First-principles data

CaCrC (P4/nmm) | r2SCAN+rVV10 | λ at the reflectance dip: 430 nm | dip reflectance: 29 %